compound  symmetry  method  remark  E_f [eV per atom]
K2PbHgCl6  R3  DFT-LDA  doubtful: it includes the strain energy of another functional's geometry  -1.45
HgGeSb2  R-3m  r2SCAN meta-GGA  -  0.18
SrP  P-6m2  DFT (PBEsol)  -  -1.02
InGaAlN3  Cm  DFT (PBEsol)  -  -0.65
Ag3SbS2Te2  C2  MACE-MPA-0 (machine-learned potential)  -  -0.08
InScB2As4  I-42m  r2SCAN meta-GGA  -  -0.13
Cs2ScO6Cl  Fm-3m  DFT-LDA  -  -1.02
CdHgZn3S3Te2  Cm  PET-OMat-S (machine-learned potential)  -  -0.51
PtTeF2  P2_1/m  r2SCAN+rVV10+SOC  -  -1.22
Li2PtSn  F-43m  PET-MAD-S 1.6 (machine-learned potential)  -  -0.70
Sc2N  R-3m  r2SCAN+D3(BJ)  -  -1.47
HfPtAu2  P4/mmm  HSE06 hybrid DFT  -  -0.42
Mn8B3C  P422  DFT-LDA  doubtful: it includes the strain energy of another functional's geometry  -0.36
Cu2SnCl6  R3  rVV10  -  -0.89
LaSc3  Cmmm  DFT (PBEsol)  -  0.06
Zr6ScGa2N3  C2/m  BEEF-vdW  -  -0.96